Q: What does DFT (r2SCAN) give for Li3AlN2 (Ia-3)?
A: The hydrostatic pressure coefficient of the energy gap is 3.3 meV/GPa, the calculated volumetric deformation potential of the energy gap is -0.38 eV, the calculated volume deformation potential of the minimum direct band gap is -0.35 eV and the hydrostatic bulk modulus is 112 GPa.